Computed values

At the r²SCAN+rVV10 level, NaTaN2 [Pna21] shows a D_calc of 6.29 g/cm³, an energy above the convex hull of competing phases of 42 meV/atom and a cohesive energy of 5.89 eV per atom.

At the GGA-PBEsol level, CsLaSi₂Te₂O₁₂ [#147] shows a D_calc of 5.02 g/cm³ and an energy above the convex hull of competing phases of 11 meV/atom.

At the r²SCAN+rVV10 level, KTeOF₅ [#1] shows a D_calc of 4.00 g/cm³, an energy above the convex hull of competing phases of 2 meV/atom and a cohesive energy of 3.63 eV per atom.

According to r²SCAN+U+rVV10, TlVO₃ [#11] has a D_calc of 6.44 g/cm³ and an energy above the convex hull of competing phases of 12 meV/atom. Experimentally, TlVO3 (Pbcm) has a density of 6.09 g/cm³ (290 K).

At the r²SCAN level, ZnTaSi₂N₄ [#187] shows a D_calc of 6.46 g/cm³, an energy above the convex hull of competing phases of 156 meV/atom, a cohesive energy of 5.73 eV per atom and a DOS at the Fermi level of 0.18 per eV per atom.

At the r²SCAN+rVV10 level, RbSb [#19] shows a D_calc of 4.11 g/cm³, an energy above the convex hull of competing phases of -41 meV/atom and a cohesive energy of 2.38 eV per atom. Experimentally, RbSb (P212121) has a density of 4.08 g/cm³ (X-ray).

At the r²SCAN level, Bi₅CuMo₄O₂₀ [#15] shows a D_calc of 6.67 g/cm³, an energy above the convex hull of competing phases of 51 meV/atom and a cohesive energy of 4.86 eV per atom.

At the GGA-PBEsol level, HfNb₃Ge₄Sb₃Te [#99] shows a D_calc of 8.95 g/cm³, an energy above the convex hull of competing phases of 24 meV/atom and a DOS at the Fermi level of 0.33 per eV per atom.

According to r²SCAN+rVV10, Cs4NaBiNbO3 [Cmc21] has a D_calc of 3.99 g/cm³, an energy above the convex hull of competing phases of 178 meV/atom, a cohesive energy of 3.73 eV per atom and a DOS at the Fermi level of 0.42 per eV per atom.

At the r²SCAN+rVV10 level, RbCu(OH)₄ [#12] shows a D_calc of 3.35 g/cm³, an energy above the convex hull of competing phases of 9 meV/atom and a cohesive energy of 3.69 eV per atom.

At the r²SCAN+rVV10 level, HfW₃Cl₁₀ [#12] shows a D_calc of 4.75 g/cm³, an energy above the convex hull of competing phases of 8 meV/atom and a cohesive energy of 4.57 eV per atom.

According to r²SCAN, Al₂GeO₅ [#2] has a D_calc of 4.76 g/cm³, an energy above the convex hull of competing phases of 24 meV/atom and a cohesive energy of 5.88 eV per atom.

According to r²SCAN+rVV10, La₂SbF₃ [#164] has a D_calc of 6.60 g/cm³, an energy above the convex hull of competing phases of 100 meV/atom and a cohesive energy of 5.77 eV per atom.

At the r²SCAN level, SrO [P-3m1] shows a D_calc of 5.03 g/cm³, an energy above the convex hull of competing phases of 40 meV/atom and a cohesive energy of 5.25 eV per atom. Measurements on SrO (Fm-3m) find a cohesive energy of 1002 kJ/mol (atomization energy of the solid, per formula unit). Measurements on SrO (cubic, Fm-3m) find a density of 4.99 g/cm³ (single crystal, 300 K).

At the r²SCAN level, TaHg₂Ga [#123] shows a D_calc of 14.61 g/cm³, an energy above the convex hull of competing phases of 449 meV/atom, a cohesive energy of 2.64 eV per atom and a DOS at the Fermi level of 0.36 per eV per atom.

At the r²SCAN+rVV10 level, La₂Ru [#139] shows a D_calc of 7.19 g/cm³, an energy above the convex hull of competing phases of 146 meV/atom, a cohesive energy of 5.20 eV per atom and a DOS at the Fermi level of 0.71 per eV per atom.

According to r²SCAN, Y₅Ni₂Sb [#140] has a D_calc of 5.79 g/cm³, an energy above the convex hull of competing phases of 8 meV/atom, a cohesive energy of 4.61 eV per atom and a DOS at the Fermi level of 0.81 per eV per atom.

According to r²SCAN, ZrSn₃O₈ [#113] has a D_calc of 6.47 g/cm³, an energy above the convex hull of competing phases of 34 meV/atom and a cohesive energy of 5.49 eV per atom.

At the r²SCAN level, Zr₃N₄ [#63] shows a D_calc of 6.38 g/cm³, an energy above the convex hull of competing phases of 31 meV/atom and a cohesive energy of 6.95 eV per atom. In experiments on Zr3N4 (cubic (c-Zr3N4), I-43d), the density is 7.15 g/cm³.

At the r²SCAN level, CoOsSiP₇ [#7] shows a D_calc of 5.43 g/cm³, an energy above the convex hull of competing phases of 95 meV/atom and a cohesive energy of 4.49 eV per atom.

At the r²SCAN+U level, Mn₇VSi₁₆O₄₀ [#1] shows a D_calc of 4.09 g/cm³.

At the r²SCAN level, Zr2Se [Pnnm] shows a D_calc of 7.14 g/cm³, an energy above the convex hull of competing phases of -14 meV/atom, a cohesive energy of 5.69 eV per atom and a DOS at the Fermi level of 0.60 per eV per atom.

At the r²SCAN level, BeAl₂O₄ [#74] shows a D_calc of 3.69 g/cm³, an energy above the convex hull of competing phases of 69 meV/atom and a cohesive energy of 6.36 eV per atom. Measurements on BeAl2O4 (chrysoberyl, Pnma) find a density of 3.71 g/cm³.

At the r²SCAN level, Y2IrGe2 [C2/m] shows a D_calc of 8.26 g/cm³, an energy above the convex hull of competing phases of -8 meV/atom, a cohesive energy of 5.64 eV per atom and a DOS at the Fermi level of 0.40 per eV per atom.